SevenNet-0+D3(BJ) (machine-learned potential) predicts that LaSi2TaO8 [I-4m2] (at 2.5 GPa) has a frequency of the lowest Γ-point optical mode (negative values denote imaginary frequencies) of 70.79 cm-1.